Simulation summary

compound & space group & case & method & remark & substitution energy [eV] \\
\hline
N8Si3Zr3 & R3 & Ge(Si) center, on 1 of 6 sublattice sites & GGA-PBE & - & 1.83 \\
MgAgAs-type AuScSn & - & Bi(Sn) center, on 1 of 8 sublattice sites & GGA-PBE & doubtful: it includes the strain energy of another functional's geometry & 0.84 \\
rosiaite-type O6PbSb2 & - & Sn(Sb) center, on 1 of 12 sublattice sites & GGA-PBEsol & - & 0.78 \\
Al3AsGa2P4 & Cm & Pb(Al) center (site 2 of 3), on 1 of 9 sublattice sites & SevenNet-0 (machine-learned potential) & - & 2.22 \\